First-principles data

* gaseous Ta(NtBu)(NMe2), name: (tert-butylimido)(dimethylamido)tantalum: G0W0@ωB97X-D3(BJ)//ωB97X-D3(BJ) (remark: not checked against measurements) binding energy of occupied level 1 (counted from the highest, with levels of like energy grouped) 6.2 eV, binding energy of occupied level 2 (counted from the highest, with levels of like energy grouped) 9.1 eV, binding energy of occupied level 3 (counted from the highest, with levels of like energy grouped) 9.3 eV, binding energy of occupied level 4 (counted from the highest, with levels of like energy grouped) 12.0 eV, binding energy of occupied level 5 (counted from the highest, with levels of like energy grouped) 12.1 eV, binding energy of occupied level 6 (counted from the highest, with levels of like energy grouped) 12.3 eV
* gaseous GaMe(OH)2, name: dihydroxo(methyl)gallium: G0W0@ωB97X-D3(BJ)//ωB97X-D3(BJ) binding energy of occupied level 1 (counted from the highest, with levels of like energy grouped) 11.2 eV
* gaseous FeCl2(CO)2, name: dicarbonyldichloroiron: G0W0@ωB97X-D3(BJ)//ωB97X-D3(BJ) (remark: not checked against measurements) binding energy of occupied level 1 (counted from the highest, with levels of like energy grouped) 9.2 eV, binding energy of occupied level 2 (counted from the highest, with levels of like energy grouped) 10.4 eV, binding energy of occupied level 3 (counted from the highest, with levels of like energy grouped) 10.7 eV, binding energy of occupied level 4 (counted from the highest, with levels of like energy grouped) 10.9 eV, binding energy of occupied level 5 (counted from the highest, with levels of like energy grouped) 11.1 eV, binding energy of occupied level 6 (counted from the highest, with levels of like energy grouped) 11.1 eV
* gaseous ZnPh, name: phenylzinc: G0W0@ωB97X-D3(BJ)//ωB97X-D3(BJ) (remark: not checked against measurements) binding energy of occupied level 1 (counted from the highest, with levels of like energy grouped) 7.4 eV, binding energy of occupied level 2 (counted from the highest, with levels of like energy grouped) 9.1 eV, binding energy of occupied level 3 (counted from the highest, with levels of like energy grouped) 10.0 eV, binding energy of occupied level 4 (counted from the highest, with levels of like energy grouped) 10.8 eV, binding energy of occupied level 5 (counted from the highest, with levels of like energy grouped) 12.1 eV, binding energy of occupied level 6 (counted from the highest, with levels of like energy grouped) 12.4 eV